Calculated properties

the fluorine-on-oxygen substitutional defect in In2O3 (amorphous) (on a fourfold-coordinated O site with In neighbors at 2.06, 2.13, 2.21 and 2.44 Å in the defect-free host) was studied in HSE (remark: a learned potential made the glass; not checked against measurements; one site in one model), where its reaction energy Er for occupying the vacant O site from ½F2 (charge state going from 0 to +1, electron chemical potential at the CBM, negative if downhill) equals -4.36 eV.
A freestanding [100]-oriented nanowire, 0.48 nm in diameter, of PtAl (space group P213, #198) (6-atom Al3Pt3 repeat unit, axial transport at 300 K) was studied in PBEsol + non-self-consistent spin-orbit coupling on rescaled r2SCAN geometries (remark: not checked against measurements; partly reconstructed from the ideal cut), where its ballistic conductance Gb with EF shifted by -0.2 eV equals 2.66 G₀, its ballistic conductance Gb with EF shifted by -0.1 eV equals 2.99 G₀, its ballistic conductance Gb with EF shifted by +0.1 eV equals 3.01 G₀ and its ballistic conductance Gb with EF shifted by +0.2 eV equals 3.21 G₀.
Within r²SCAN, the (431) twin boundary in θ-CuAl2 (remark: not checked against measurements) is found to have an interfacial work of separation of 2.09 J/m^2.
The reaction Cl* + SiH4 → H* + SiH3Cl on Si0.5Ge0.5(100)-(2×1), with one Cl on each dimer atom (1.22 nm² cell) was studied in r2SCAN+rVV10 (remark: this method missed its lab check on barriers; one random arrangement of the alloy), where its activation barrier relative to the adsorbed state equals 1.33 eV and its saddle-point energy relative to the isolated reactants equals 1.20 eV.